Relaxed structures from a DFT study of Co on Al's site in Al7BN8 (Cm)

They can include metastable forms and reference structures, such as a clean host or a free molecule. Learned potentials proposed many of the starting structures, and made any amorphous part.

A periodic cell (Al41B6CoN48, charge -3, atomic moments summing to 1.1 μB), relaxed in r2SCAN with forces of up to 0.41 eV/Å left:
96
Lattice="9.7657 0 0.0055 4.8829 -9.1373 0.0027 -0.0177 0 -10.5579" pbc="T T T"
N 3.166 -0.012 -10.551
Al 4.909 -9.121 -10.541
Al 9.871 -9.133 -10.521
Al 5.057 -6.112 -10.532
Al 9.684 -6.121 -10.515
N 12.905 -6.077 -10.541
Al 4.875 -3.05 -10.543
N 8.003 -3.076 -10.512
Al 9.874 -3.061 -10.519
N 5.382 -7.639 -9.631
N 10.438 -7.616 -9.635
Al 12.318 -7.588 -9.639
Al 7.4 -4.689 -9.596
Al 2.488 -4.605 -9.649
N 10.379 -4.598 -9.63
N 5.486 -4.539 -9.636
N 5.502 -1.554 -9.629
Al 7.379 -1.573 -9.644
N 10.375 -1.509 -9.63
Al 2.498 -1.426 -9.639
Co 7.582 -7.233 -9.406
Al 5.008 -7.612 -7.871
Al 9.765 -7.622 -7.88
Al 4.969 -4.587 -7.862
Al 9.784 -4.584 -7.867
Al 4.946 -1.508 -7.856
Al 9.836 -1.54 -7.853
N 12.812 -7.479 -7.764
N 3.04 -4.712 -7.796
N 7.923 -1.601 -7.799
N 3.04 -1.465 -7.792
N 7.897 -4.296 -7.726
N 7.938 -7.918 -7.554
Al 7.414 -6.128 -7.165
Al 12.263 -9.114 -6.974
N 5.548 -6.089 -6.99
N 10.592 -6.098 -7.012
B 12.222 -6.111 -7.007
Al 2.49 -3.078 -6.986
N 10.415 -3.065 -6.989
N 5.687 -3.027 -7.003
B 7.344 -3.014 -6.993
N 0.808 -0.036 -6.987
N 5.547 -0.001 -6.989
B 2.462 -0.036 -6.949
N 12.756 -6.098 -5.378
N 7.859 -3.008 -5.383
Al 4.893 -6.096 -5.293
N 8.004 -6.082 -5.315
Al 9.87 -6.1 -5.277
Al 9.753 -3.055 -5.274
Al 4.997 -3.038 -5.259
N 2.977 -0.063 -5.325
Al 0.121 -0.014 -5.251
Al 4.868 -0.003 -5.28
N 3.119 -3.062 -5.246
N 8.009 0.001 -5.235
N 5.496 -7.597 -4.368
Al 7.385 -7.586 -4.414
N 10.38 -7.639 -4.36
Al 12.257 -7.642 -4.355
Al 2.493 -4.556 -4.363
N 5.487 -4.587 -4.371
Al 7.372 -4.593 -4.432
N 10.382 -4.556 -4.359
Al 2.485 -1.581 -4.328
N 10.367 -1.565 -4.337
N 5.492 -1.5 -4.342
Al 7.372 -1.489 -4.343
Al 4.965 -7.625 -2.582
Al 9.833 -7.601 -2.577
N 7.927 -7.501 -2.589
Al 4.954 -4.557 -2.587
N 7.922 -4.643 -2.621
Al 9.829 -4.593 -2.576
Al 4.947 -1.532 -2.559
Al 9.84 -1.516 -2.556
N 12.813 -7.741 -2.52
N 3.04 -4.449 -2.526
N 3.032 -1.665 -2.505
N 7.925 -1.404 -2.506
N 5.692 -6.083 -1.78
B 7.347 -6.059 -1.782
Al 7.399 -9.091 -1.657
N 10.433 -6.099 -1.708
Al 12.269 -6.096 -1.686
Al 7.393 -3.073 -1.685
N 10.586 -3.054 -1.726
B 2.461 -3.034 -1.695
N 5.545 -3.049 -1.713
N 0.67 0.001 -1.726
N 5.719 -0.001 -1.739
B 7.347 -0.014 -1.7
N 7.89 -5.952 -0.385
N 2.99 -3.046 -0.117
N 7.891 -0.025 -0.136

A periodic cell (Al41B6CoN48, charge -3, atomic moments summing to 2.5 μB), relaxed in r2SCAN with forces of up to 0.37 eV/Å left:
96
Lattice="9.7657 0 0.0055 4.8829 -9.1373 0.0027 -0.0177 0 -10.5579" pbc="T T T"
Al -0.002 0 -10.556
Al 9.878 -9.135 -10.52
Al 5.04 -6.112 -10.533
Al 9.69 -6.108 -10.497
N 12.899 -6.079 -10.54
Al 4.877 -3.053 -10.544
N 8.005 -3.063 -10.521
Al 9.878 -3.059 -10.521
N 5.339 -7.654 -9.643
N 10.424 -7.612 -9.633
Al 12.308 -7.585 -9.63
Al 7.399 -4.656 -9.613
Al 2.495 -4.607 -9.639
N 10.398 -4.582 -9.64
N 5.491 -4.545 -9.642
N 5.494 -1.556 -9.628
Al 7.37 -1.57 -9.639
Al 2.491 -1.461 -9.645
N 10.37 -1.508 -9.634
Co 7.463 -7.45 -9.502
Al 5.007 -7.614 -7.868
Al 9.746 -7.556 -7.874
Al 9.747 -4.655 -7.883
Al 4.988 -4.582 -7.859
Al 9.827 -1.558 -7.853
Al 4.933 -1.49 -7.854
N 12.827 -7.477 -7.761
N 3.066 -4.712 -7.794
N 7.913 -1.59 -7.8
N 3.027 -1.47 -7.795
N 7.856 -4.276 -7.744
N 7.907 -7.924 -7.582
Al 7.454 -6.125 -7.164
N 10.415 -9.112 -6.993
Al 12.252 -9.102 -6.977
N 5.573 -6.091 -6.997
N 10.662 -6.097 -6.974
B 12.249 -6.11 -6.993
Al 2.48 -3.093 -6.994
N 10.401 -3.097 -7.007
N 5.675 -3.01 -7.003
B 7.323 -3.003 -7.004
N 0.803 -0.046 -6.99
B 2.447 -0.043 -6.951
N 12.785 -6.098 -5.361
N 7.857 -3.008 -5.39
Al 9.754 -9.135 -5.28
Al 4.912 -6.096 -5.295
N 8.021 -6.082 -5.311
Al 9.892 -6.097 -5.27
N 3.116 -3.062 -5.251
Al 9.754 -3.061 -5.288
Al 4.992 -3.038 -5.262
N 2.977 -0.061 -5.329
Al 0.117 -0.013 -5.255
N 12.888 -9.135 -5.234
N 5.505 -7.599 -4.367
Al 7.392 -7.584 -4.411
Al 12.266 -7.639 -4.353
Al 2.5 -4.557 -4.364
N 5.497 -4.585 -4.371
Al 7.38 -4.59 -4.432
N 10.388 -4.552 -4.352
Al 7.37 -1.491 -4.351
N 10.386 -7.639 -4.35
Al 2.482 -1.583 -4.339
N 10.365 -1.566 -4.346
N 5.489 -1.498 -4.345
Al 4.965 -7.625 -2.584
Al 9.833 -7.601 -2.571
N 7.926 -7.501 -2.577
Al 4.957 -4.558 -2.589
N 7.924 -4.645 -2.613
Al 9.832 -4.59 -2.573
Al 4.947 -1.533 -2.564
Al 9.838 -1.52 -2.566
N 12.812 -7.741 -2.516
N 3.042 -4.452 -2.526
N 3.031 -1.67 -2.514
N 7.922 -1.401 -2.513
N 5.696 -6.084 -1.774
B 7.35 -6.055 -1.764
Al 7.394 -9.112 -1.679
N 10.426 -6.096 -1.702
Al 12.263 -6.095 -1.684
Al 7.392 -3.065 -1.692
N 10.589 -3.05 -1.728
B 2.464 -3.041 -1.701
N 5.546 -3.049 -1.716
N 0.665 -0.004 -1.731
N 5.714 -0.003 -1.738
B 7.342 -0.015 -1.701
N 7.886 -5.957 -0.348
N 2.996 -3.052 -0.123
N 7.872 -0.026 -0.137
N 3.179 -0.044 -0.011

A periodic cell (Al41B6CoN48, charge -1, atomic moments summing to 2.7 μB), relaxed in r2SCAN with forces of up to 0.18 eV/Å left:
96
Lattice="9.7657 0 0.0055 4.8829 -9.1373 0.0027 -0.0177 0 -10.5579" pbc="T T T"
Al 4.867 -3.045 -10.552
Al 5.004 -6.098 -10.538
N 12.882 -6.082 -10.539
N 8.015 -3.028 -10.538
Al 9.89 -3.049 -10.531
Al 5.009 -0.001 -10.535
Al 7.374 -4.539 -9.668
N 5.362 -7.642 -9.633
Co 7.368 -7.612 -9.612
N 10.378 -7.588 -9.627
Al 12.27 -7.581 -9.64
Al 2.481 -4.604 -9.65
N 10.367 -4.6 -9.633
N 5.489 -4.543 -9.639
N 5.501 -1.554 -9.631
Al 7.374 -1.551 -9.645
Al 2.495 -1.479 -9.646
N 10.375 -1.501 -9.633
Al 4.949 -7.612 -7.858
Al 4.953 -4.592 -7.864
Al 9.832 -4.566 -7.858
Al 4.951 -1.521 -7.859
Al 9.842 -1.533 -7.855
Al 9.82 -7.646 -7.848
N 12.787 -7.49 -7.778
N 3.032 -4.703 -7.801
N 7.916 -4.459 -7.806
N 7.922 -1.655 -7.799
N 3.04 -1.412 -7.797
N 7.941 -7.784 -7.655
B 7.352 -9.116 -6.976
N 5.54 -6.098 -6.992
Al 7.384 -6.117 -6.972
N 10.581 -6.097 -7.012
B 12.214 -6.105 -6.997
Al 2.499 -3.05 -6.989
N 5.705 -3.055 -7.018
B 7.338 -3.057 -7.004
N 10.422 -3.052 -6.994
N 0.821 -0.005 -7.007
N 5.548 -0.02 -6.985
Al 7.383 -0.007 -6.978
N 12.748 -6.098 -5.39
N 7.864 -3.048 -5.408
N 2.982 -0.018 -5.358
Al 4.882 -6.097 -5.278
Al 9.891 -6.098 -5.257
N 3.136 -3.054 -5.26
Al 9.764 -3.052 -5.278
Al 5.011 -3.049 -5.261
Al 0.134 -0.005 -5.256
Al 4.877 -0.007 -5.272
N 8.021 -0.006 -5.25
N 8.017 -6.085 -5.238
Al 12.264 -7.652 -4.362
N 5.498 -7.592 -4.355
Al 7.383 -7.585 -4.357
N 10.384 -7.644 -4.356
N 5.493 -4.594 -4.36
Al 7.374 -4.594 -4.372
Al 2.497 -4.543 -4.371
N 10.384 -4.549 -4.359
Al 2.492 -1.568 -4.361
N 10.375 -1.557 -4.352
N 5.5 -1.506 -4.353
Al 7.381 -1.497 -4.365
Al 4.964 -7.623 -2.573
Al 9.838 -7.606 -2.577
N 7.928 -4.663 -2.551
Al 4.961 -4.558 -2.578
Al 9.839 -4.579 -2.58
Al 4.954 -1.534 -2.572
Al 9.845 -1.513 -2.572
N 12.812 -7.741 -2.522
N 7.927 -7.487 -2.526
N 3.046 -4.449 -2.531
N 3.038 -1.664 -2.528
N 7.928 -1.397 -2.524
Al 7.395 -9.131 -1.693
N 5.708 -6.085 -1.744
B 7.354 -6.067 -1.709
N 10.435 -6.093 -1.725
Al 12.271 -6.093 -1.702
B 2.461 -3.044 -1.719
N 5.548 -3.045 -1.713
Al 7.391 -3.042 -1.703
N 10.595 -3.047 -1.734
N 0.668 -0.002 -1.721
N 5.719 0 -1.744
B 7.343 -0.002 -1.72
N 7.888 -5.992 -0.215
N 2.986 -3.058 -0.124
N 7.864 -0.006 -0.129
Al 9.752 -6.1 -0.006
N 3.188 -0.061 -0.016
Al 0.004 0 0

A periodic cell (Al41B6CoN48, charge +1, atomic moments summing to 0.9 μB), relaxed in r2SCAN with forces of up to 0.14 eV/Å left:
96
Lattice="9.7657 0 0.0055 4.8829 -9.1373 0.0027 -0.0177 0 -10.5579" pbc="T T T"
N 7.993 -9.101 -10.51
Al 9.917 -9.125 -10.532
N 12.923 -6.099 -10.525
N 8.014 -3.052 -10.538
Al 9.892 -3.048 -10.534
N 5.571 -7.627 -9.633
Co 7.428 -7.603 -9.615
N 10.362 -7.58 -9.626
Al 12.254 -7.578 -9.638
Al 2.493 -4.603 -9.644
N 10.37 -4.603 -9.639
N 5.487 -4.534 -9.634
Al 7.357 -4.518 -9.635
Al 7.372 -1.559 -9.644
Al 2.467 -1.495 -9.606
N 5.48 -1.537 -9.638
N 10.363 -1.495 -9.623
Al 4.943 -4.583 -7.854
Al 9.837 -4.568 -7.856
Al 4.949 -1.52 -7.852
N 7.892 -7.807 -7.777
Al 4.977 -7.621 -7.827
Al 9.852 -7.638 -7.846
N 12.821 -7.505 -7.809
N 3.029 -4.706 -7.799
N 7.919 -4.465 -7.811
N 7.905 -1.664 -7.8
Al 9.818 -1.55 -7.844
N 3.031 -1.412 -7.787
N 5.538 -6.094 -6.993
Al 7.367 -6.079 -6.977
N 10.587 -6.103 -7.017
B 12.226 -6.092 -6.994
Al 2.494 -3.061 -6.971
N 5.702 -3.051 -7.016
N 10.42 -3.058 -6.99
B 7.328 -3.045 -6.992
N 0.817 -0.025 -7.008
B 2.438 -0.046 -6.978
N 5.542 -0.008 -6.993
Al 7.387 -0.012 -6.98
N 12.741 -6.098 -5.399
N 7.858 -3.053 -5.403
N 2.977 -0.013 -5.398
Al 4.873 -6.095 -5.275
N 8.021 -6.104 -5.267
Al 9.9 -6.099 -5.256
Al 5.009 -3.051 -5.256
Al 9.758 -3.052 -5.273
Al 0.122 -0.011 -5.251
Al 4.878 -0.008 -5.274
N 8.015 -0.008 -5.254
N 3.132 -3.049 -5.246
Al 12.257 -7.654 -4.368
N 5.494 -7.595 -4.362
Al 7.374 -7.592 -4.378
N 10.378 -7.646 -4.358
N 5.497 -4.599 -4.362
Al 7.377 -4.607 -4.375
Al 2.493 -4.541 -4.365
N 10.378 -4.55 -4.357
Al 2.492 -1.561 -4.356
N 5.495 -1.503 -4.355
Al 7.375 -1.497 -4.363
N 10.378 -1.556 -4.348
Al 4.949 -7.624 -2.589
Al 9.845 -7.6 -2.585
Al 9.849 -4.579 -2.58
Al 4.957 -4.549 -2.588
Al 4.962 -1.531 -2.576
Al 9.839 -1.513 -2.574
N 12.802 -7.744 -2.52
N 7.923 -7.482 -2.535
N 7.928 -4.697 -2.529
N 3.042 -4.439 -2.516
N 3.042 -1.635 -2.496
N 7.923 -1.394 -2.514
N 5.71 -6.09 -1.76
B 7.333 -6.093 -1.765
N 5.542 -9.13 -1.715
Al 7.371 -9.107 -1.72
N 10.592 -9.131 -1.73
B 12.23 -9.133 -1.726
N 10.437 -6.093 -1.714
Al 12.282 -6.093 -1.698
B 2.454 -3.039 -1.713
N 5.546 -3.044 -1.715
Al 7.385 -3.049 -1.706
N 10.593 -3.043 -1.731
N 7.851 -6.102 -0.181
N 12.762 -9.129 -0.104
N 2.986 -3.028 -0.113
Al 5.055 -6.067 -0.003
Al 9.784 -6.093 -0.007
Al 4.886 -3.037 -0.002
Al 0.016 -0.014 -0.008

A periodic cell (Al41B6CoN48, charge +1, atomic moments summing to 2.7 μB), relaxed in r2SCAN with forces of up to 0.17 eV/Å left:
96
Lattice="9.7657 0 0.0055 4.8829 -9.1373 0.0027 -0.0177 0 -10.5579" pbc="T T T"
Al 5.007 -6.055 -10.553
Al 0.005 -0.001 -10.556
N 8.056 -9.126 -10.529
N 12.901 -6.091 -10.531
N 8.017 -3.054 -10.539
Al 9.894 -3.042 -10.536
Al 5.051 -0.001 -10.541
N 5.511 -7.59 -9.608
Co 7.409 -7.589 -9.611
N 10.374 -7.584 -9.631
Al 12.259 -7.576 -9.636
Al 2.485 -4.599 -9.646
N 10.361 -4.6 -9.638
N 5.486 -4.531 -9.633
Al 7.353 -4.514 -9.632
Al 7.38 -1.558 -9.643
Al 2.485 -1.484 -9.623
N 5.498 -1.547 -9.633
N 10.374 -1.489 -9.625
Al 9.865 -7.639 -7.857
Al 4.94 -4.581 -7.854
Al 9.833 -4.564 -7.854
Al 4.953 -1.521 -7.855
N 7.882 -7.813 -7.781
Al 4.951 -7.607 -7.816
N 12.806 -7.505 -7.8
N 3.024 -4.707 -7.799
N 7.917 -4.464 -7.811
N 7.912 -1.666 -7.797
Al 9.826 -1.546 -7.846
N 3.032 -1.411 -7.79
N 5.534 -6.09 -6.986
Al 7.362 -6.074 -6.975
N 10.579 -6.1 -7.017
B 12.221 -6.091 -6.992
Al 2.493 -3.06 -6.973
N 5.701 -3.052 -7.015
N 10.42 -3.057 -6.991
B 7.327 -3.042 -6.99
B 2.435 -0.059 -6.978
N 0.814 -0.017 -7.009
N 5.537 -0.007 -6.995
Al 7.383 -0.015 -6.979
N 12.74 -6.097 -5.4
N 7.861 -3.054 -5.403
N 2.977 -0.014 -5.403
Al 4.873 -6.095 -5.268
N 8.022 -6.107 -5.268
Al 9.9 -6.099 -5.255
N 3.135 -3.052 -5.25
Al 9.761 -3.05 -5.272
Al 5.011 -3.05 -5.255
Al 4.88 -0.01 -5.275
N 8.014 -0.009 -5.254
Al 0.121 -0.012 -5.25
Al 12.258 -7.655 -4.368
N 5.494 -7.597 -4.359
Al 7.373 -7.595 -4.378
N 10.379 -7.647 -4.36
N 5.497 -4.598 -4.359
Al 7.377 -4.608 -4.377
Al 2.491 -4.541 -4.366
N 10.377 -4.55 -4.357
Al 2.494 -1.564 -4.36
N 5.497 -1.503 -4.355
Al 7.377 -1.499 -4.363
N 10.38 -1.554 -4.346
Al 4.953 -7.627 -2.584
Al 9.847 -7.605 -2.586
Al 4.954 -4.551 -2.587
Al 9.845 -4.579 -2.58
Al 4.965 -1.534 -2.577
Al 9.846 -1.51 -2.569
N 12.806 -7.745 -2.52
N 7.924 -7.483 -2.534
N 7.924 -4.703 -2.528
N 3.04 -4.442 -2.519
N 3.045 -1.643 -2.507
N 7.93 -1.395 -2.516
N 5.706 -6.091 -1.751
B 7.328 -6.099 -1.775
N 5.554 -9.128 -1.705
Al 7.389 -9.118 -1.71
N 10.605 -9.134 -1.738
B 12.235 -9.135 -1.732
N 10.429 -6.094 -1.716
Al 12.275 -6.094 -1.703
B 2.456 -3.042 -1.717
N 5.547 -3.047 -1.713
Al 7.387 -3.048 -1.707
N 10.595 -3.044 -1.732
N 7.84 -6.108 -0.184
N 12.766 -9.127 -0.104
N 2.984 -3.034 -0.116
Al 9.794 -6.1 -0.004
Al 4.885 -3.034 0

A periodic cell (Al41B6CoN48, charge +1, atomic moments summing to 4.4 μB), relaxed in r2SCAN with forces of up to 0.16 eV/Å left:
96
Lattice="9.7657 0 0.0055 4.8829 -9.1373 0.0027 -0.0177 0 -10.5579" pbc="T T T"
N 12.901 -6.095 -10.53
N 8.014 -3.049 -10.536
Al 9.891 -3.05 -10.535
N 3.132 -0.005 -10.537
Al 5.045 0.001 -10.538
N 5.487 -7.641 -9.637
Co 7.384 -7.63 -9.636
N 10.373 -7.588 -9.631
Al 12.258 -7.584 -9.64
Al 2.488 -4.604 -9.643
N 10.369 -4.598 -9.632
N 5.491 -4.544 -9.634
Al 7.364 -4.513 -9.626
Al 7.369 -1.561 -9.641
Al 2.475 -1.507 -9.621
N 5.483 -1.548 -9.634
N 10.369 -1.497 -9.627
Al 9.867 -7.627 -7.851
Al 4.946 -4.58 -7.854
Al 9.838 -4.558 -7.851
Al 4.952 -1.516 -7.852
N 7.918 -7.764 -7.77
Al 4.949 -7.613 -7.826
N 12.805 -7.5 -7.801
N 3.032 -4.701 -7.799
N 7.922 -4.452 -7.802
N 7.909 -1.659 -7.796
Al 9.824 -1.544 -7.848
N 3.033 -1.4 -7.792
N 5.541 -6.095 -6.996
Al 7.373 -6.069 -6.97
N 10.587 -6.092 -7.013
B 12.222 -6.086 -6.99
Al 2.495 -3.056 -6.974
N 5.702 -3.048 -7.014
B 7.33 -3.04 -6.989
N 10.422 -3.049 -6.989
N 0.821 -0.011 -7.015
B 2.441 -0.045 -6.982
N 5.539 -0.004 -6.993
Al 7.382 -0.009 -6.977
N 12.744 -6.095 -5.4
N 7.861 -3.049 -5.4
N 2.98 -0.007 -5.404
Al 4.876 -6.094 -5.275
N 8.022 -6.098 -5.258
Al 9.9 -6.093 -5.253
Al 5.013 -3.05 -5.253
N 3.137 -3.048 -5.252
Al 9.761 -3.049 -5.271
Al 0.127 -0.006 -5.253
Al 4.882 -0.005 -5.274
N 8.019 -0.005 -5.254
Al 12.26 -7.651 -4.368
N 5.497 -7.592 -4.359
Al 7.376 -7.587 -4.375
N 10.379 -7.642 -4.357
N 5.5 -4.6 -4.359
Al 7.379 -4.603 -4.37
Al 2.496 -4.54 -4.368
N 10.38 -4.546 -4.354
Al 2.494 -1.562 -4.364
N 10.381 -1.551 -4.352
N 5.497 -1.501 -4.356
Al 7.378 -1.494 -4.364
Al 4.952 -7.629 -2.585
Al 9.847 -7.604 -2.583
Al 4.957 -4.553 -2.585
Al 9.846 -4.58 -2.578
Al 4.962 -1.538 -2.579
Al 9.842 -1.516 -2.577
N 12.803 -7.747 -2.518
N 7.925 -7.485 -2.524
N 7.925 -4.703 -2.521
N 3.042 -4.444 -2.52
N 3.043 -1.647 -2.513
N 7.925 -1.397 -2.517
B 7.335 -6.096 -1.765
N 5.546 -9.136 -1.714
Al 7.378 -9.129 -1.726
N 5.714 -6.094 -1.747
N 10.432 -6.094 -1.713
Al 12.275 -6.095 -1.702
B 2.456 -3.047 -1.719
N 5.548 -3.048 -1.714
Al 7.386 -3.048 -1.703
N 10.594 -3.045 -1.732
N 5.71 0.001 -1.74
B 7.346 -0.003 -1.731
N 7.872 -6.076 -0.152
N 2.986 -3.042 -0.116
N 7.869 -0.002 -0.113
Al 5.024 -6.068 0.001
Al 9.798 -6.094 0.002
Al 4.885 -3.044 -0.002
Al 9.761 -0.027 -0.009

A periodic cell (Al41B6CoN48, charge +3, atomic moments summing to 2.8 μB), relaxed in r2SCAN with forces of up to 0.51 eV/Å left:
96
Lattice="9.7657 0 0.0055 4.8829 -9.1373 0.0027 -0.0177 0 -10.5579" pbc="T T T"
Al 9.941 -6.131 -10.456
N 8.006 -3.101 -10.535
Al 9.891 -3.075 -10.533
Al 5.073 -0.016 -10.547
Co 7.25 -7.789 -9.689
N 5.412 -7.666 -9.651
N 10.54 -7.652 -9.673
Al 12.377 -7.621 -9.667
Al 7.356 -1.563 -9.653
N 8.179 -6.184 -9.594
Al 2.525 -4.611 -9.638
N 5.509 -4.561 -9.641
N 10.415 -4.581 -9.595
N 5.464 -1.57 -9.63
Al 2.464 -1.531 -9.632
N 10.36 -1.514 -9.631
Al 7.343 -4.417 -9.461
N 8.25 -6.844 -8.387
Al 10.056 -7.533 -7.932
Al 4.938 -4.569 -7.855
Al 9.784 -1.56 -7.866
Al 4.957 -7.62 -7.821
N 12.826 -7.5 -7.79
N 3.052 -4.706 -7.794
Al 9.849 -4.511 -7.824
N 7.886 -1.598 -7.802
Al 4.944 -1.495 -7.848
N 2.992 -1.411 -7.751
N 7.921 -4.242 -7.699
N 10.364 -9.078 -7.019
Al 12.235 -9.12 -6.977
N 5.56 -6.096 -7.013
B 12.245 -6.058 -6.973
N 10.634 -6.038 -7.002
Al 7.359 -5.86 -6.989
Al 2.488 -3.114 -6.952
N 5.678 -3.02 -7.011
B 7.332 -2.966 -6.962
N 10.426 -3.018 -6.965
N 0.848 -0.054 -6.993
B 2.293 -0.448 -6.777
N 12.739 -6.096 -5.397
N 7.848 -3.008 -5.373
N 2.94 -0.081 -5.439
Al 4.861 -6.097 -5.288
N 8.011 -6.112 -5.319
Al 9.894 -6.097 -5.269
Al 4.99 -3.046 -5.258
Al 9.745 -3.041 -5.255
Al 4.865 -0.012 -5.292
N 7.974 -0.005 -5.254
N 3.116 -3.072 -5.236
Al 0.065 -0.025 -5.23
Al 7.335 -7.619 -4.482
N 5.475 -7.606 -4.384
N 10.339 -7.646 -4.367
Al 12.227 -7.649 -4.373
Al 2.465 -4.559 -4.362
N 5.492 -4.604 -4.377
Al 7.365 -4.581 -4.434
N 5.461 -1.496 -4.363
N 10.347 -4.558 -4.348
Al 2.468 -1.621 -4.313
N 10.364 -1.552 -4.336
Al 7.34 -1.488 -4.347
Al 4.908 -7.67 -2.614
Al 9.829 -7.61 -2.589
N 7.873 -7.464 -2.596
N 7.879 -4.772 -2.564
Al 9.83 -4.608 -2.574
Al 4.913 -4.541 -2.614
Al 4.943 -1.546 -2.582
Al 9.813 -1.539 -2.571
N 12.773 -7.757 -2.528
N 3.009 -4.461 -2.521
N 3.027 -1.665 -2.502
N 7.9 -1.427 -2.515
B 7.2 -6.116 -2.238
N 5.747 -6.112 -1.806
N 5.684 -0.011 -1.757
N 10.375 -6.11 -1.67
Al 12.246 -6.111 -1.706
B 2.435 -3.067 -1.712
N 5.524 -3.068 -1.722
Al 7.353 -3.079 -1.701
N 10.566 -3.07 -1.731
N 0.65 -0.011 -1.731
Al 2.476 -0.009 -1.746
B 7.327 -0.033 -1.736
N 7.872 -0.05 -0.156
N 2.98 -3.057 -0.116
Al 5.039 -6.074 -0.021
N 12.945 -6.092 -0.001
Al 4.873 -3.055 -0.008
Al 9.739 -0.068 -0.034
N 3.175 -0.036 -0.006

A periodic cell (Al41B6CoN48, atomic moments summing to 1.9 μB), relaxed in r2SCAN with forces of up to 0.18 eV/Å left:
96
Lattice="9.7657 0 0.0055 4.8829 -9.1373 0.0027 -0.0177 0 -10.5579" pbc="T T T"
Al 4.991 -6.098 -10.528
N 12.886 -6.083 -10.539
Al 4.866 -3.053 -10.549
N 8.006 -3.052 -10.53
Al 9.885 -3.056 -10.534
N 3.126 -0.007 -10.533
Al 5.002 -0.005 -10.535
N 5.468 -7.678 -9.67
Al 12.245 -7.572 -9.666
Al 7.358 -7.667 -9.626
N 10.367 -7.593 -9.64
Al 2.479 -4.601 -9.643
N 5.482 -4.553 -9.627
N 10.363 -4.603 -9.633
Al 7.362 -4.543 -9.637
N 5.492 -1.554 -9.636
Al 7.368 -1.558 -9.646
Al 2.494 -1.498 -9.644
N 10.378 -1.511 -9.641
Al 9.838 -7.618 -7.86
Al 4.932 -4.59 -7.853
Al 9.825 -4.552 -7.854
Al 4.968 -1.513 -7.856
Al 9.848 -1.529 -7.866
N 7.927 -7.749 -7.791
Co 4.902 -7.64 -7.841
N 12.739 -7.405 -7.815
N 3.022 -4.681 -7.798
N 7.905 -4.447 -7.788
N 7.929 -1.629 -7.806
N 3.056 -1.402 -7.798
N 10.436 -9.127 -6.993
Al 12.278 -9.118 -6.982
Al 7.373 -6.116 -6.969
N 10.572 -6.08 -7.01
B 12.202 -6.07 -7.002
N 5.71 -3.051 -7.011
B 7.333 -3.058 -6.986
Al 2.502 -3.038 -6.979
N 10.424 -3.04 -6.994
N 0.893 -0.016 -7.007
B 2.485 -0.004 -6.997
N 5.521 -6.089 -6.948
N 7.885 -9.136 -5.385
N 12.736 -6.082 -5.385
N 7.868 -3.045 -5.398
Al 5.032 -9.122 -5.254
Al 9.775 -9.134 -5.271
N 12.918 -9.124 -5.26
Al 9.896 -6.088 -5.251
N 3.141 -3.044 -5.253
Al 5.017 -3.044 -5.252
Al 9.767 -3.04 -5.278
Al 4.863 -6.092 -5.246
N 8.02 -6.091 -5.247
Al 7.385 -7.581 -4.357
N 10.383 -7.636 -4.35
Al 12.261 -7.639 -4.361
Al 7.378 -4.602 -4.361
Al 2.491 -4.531 -4.366
N 10.375 -4.537 -4.352
Al 2.504 -1.552 -4.367
N 5.508 -1.494 -4.356
Al 7.388 -1.486 -4.373
N 10.386 -1.544 -4.359
N 5.503 -7.586 -4.34
N 5.498 -4.588 -4.345
Al 4.957 -7.63 -2.567
Al 9.84 -7.604 -2.573
Al 4.958 -4.558 -2.569
Al 9.836 -4.582 -2.575
Al 4.963 -1.537 -2.578
Al 9.845 -1.518 -2.582
N 12.804 -7.743 -2.516
N 7.924 -7.492 -2.511
N 7.921 -4.699 -2.514
N 3.04 -4.442 -2.523
N 3.045 -1.653 -2.522
N 7.928 -1.401 -2.524
N 5.707 -6.095 -1.728
B 7.336 -6.101 -1.71
N 10.426 -6.091 -1.71
Al 12.266 -6.089 -1.704
B 2.46 -3.05 -1.721
N 5.546 -3.046 -1.707
Al 7.387 -3.048 -1.7
N 10.592 -3.05 -1.734
N 0.666 -0.01 -1.725
Al 2.506 -0.006 -1.701
N 5.709 0 -1.737
B 7.337 -0.003 -1.724
N 7.855 -6.104 -0.107
N 2.985 -3.052 -0.122
N 7.865 -0.006 -0.122
Al 9.757 -6.099 0.005
Al 9.76 -0.03 -0.012
